simple cubic Ge (Pm-3m) by PBE => density of states within about 0.4 eV of the Fermi level 0.479 states/eV per atom
BiSbAs2SeTe5 (Cm) by PBE+D3(BJ) => volume 29.4 Å³/atom